With DFT-r2SCAN, we obtain for Zn4CuLa (P-6m2, #187) a mean net atomic charge of La from Bader analysis of 1.40 e, a mean net atomic charge of Cu from Bader analysis of -0.40 e and a mean net atomic charge of Zn from Bader analysis of -0.25 e.
Calculations on Pd6CrTi (P4/mmm, #123) with DFT-r2SCAN yield a mean net atomic charge of Ti from Bader analysis of 1.60 e, a mean net atomic charge of Cr from Bader analysis of 0.98 e and a mean net atomic charge of Pd from Bader analysis of -0.43 e.
Calculations on BaMo2O14P3 (Cc, #9) with r2SCAN+U yield a mean net atomic charge of Ba from Bader analysis of 1.74 e, a mean net atomic charge of Mo from Bader analysis of 2.85 e, a mean net atomic charge of P from Bader analysis of 3.90 e and a mean net atomic charge of O from Bader analysis of -1.37 e.
With r2SCAN+rVV10, we obtain for SrAg2GeSe4 (Pmn21) a mean net atomic charge of Ag from Bader analysis of 0.30 e, a mean net atomic charge of Sr from Bader analysis of 1.57 e, a mean net atomic charge of Ge from Bader analysis of 1.07 e and a mean net atomic charge of Se from Bader analysis of -0.81 e.
Calculations on CoNbS2 (P21/c) with DFT-r2SCAN yield a mean net atomic charge of Co from Bader analysis of 0.26 e, a mean net atomic charge of Nb from Bader analysis of 1.52 e and a mean net atomic charge of S from Bader analysis of -0.89 e.
Calculations on Cr5Te2Se6 (C2/m, #12) with DFT-r2SCAN yield a mean net atomic charge of Cr from Bader analysis of 1.17 e, a mean net atomic charge of Te from Bader analysis of -0.43 e and a mean net atomic charge of Se from Bader analysis of -0.83 e.
With DFT-r2SCAN, we obtain for HfSe (I41md, #109) a mean net atomic charge of Hf from Bader analysis of 1.37 e and a mean net atomic charge of Se from Bader analysis of -1.37 e.
Calculations on half-Heusler TiPtSn (F-43m) with DFT-r2SCAN yield a mean net atomic charge of Ti from Bader analysis of 1.54 e, a mean net atomic charge of Pt from Bader analysis of -1.91 e and a mean net atomic charge of Sn from Bader analysis of 0.37 e.